First-principles data

Q: What does r2SCAN+rVV10 give for CuS [P-6m2, #187]?
A: The enthalpy of formation is -0.28 eV atom⁻¹.
In experiments on CuS (P63/mmc), the formation enthalpy is -53.095 kJ/mol (298.15 K).

Q: What does r2SCAN+rVV10 give for AcCrO$_{3}$ [Pm-3m, #221]?
A: The enthalpy of formation is -3.26 eV atom⁻¹.

Q: What does r2SCAN+rVV10 give for PtSi$_{4}$As$_{2}$ [Cm, #8]?
A: The enthalpy of formation is -0.24 eV atom⁻¹.

Task: estimate the r2SCAN meta-GGA result for Sr$_{2}$(SeO$_{3}$)(TeO$_{3}$) [P2$_{1}$/m, #11].
Answer: enthalpy of formation -2.05 eV atom⁻¹